DFT results

Task: estimate the HSE06 result for Ga$_{4}$Al$_{2}$O$_{9}$ (P-3c1).
Answer: lattice thermal conductivity in its best direction at 300 K by the Boltzmann equation in HSE06 14.34 W/(m K)

Task: estimate the BSE on r2SCAN result for Ca$_{2}$Al$_{3}$O$_{6}$F (P-1).
Answer: linear dichroism of the O K edge 1.51 Mb and depth of the O K edge's first peak under the conduction band by the Bethe-Salpeter equation 0.0 eV

Task: estimate the HSE06 result for LiMn$_{3}$Br$_{8}$ (R-3m).
Answer: calculated band gap 0.0 eV

Q: What does r2SCAN+rVV10 give for Al$_{8}$As$_{7}$P (F-43m)?
A: The shear modulus is 45 GPa and the Young's modulus is 114 GPa.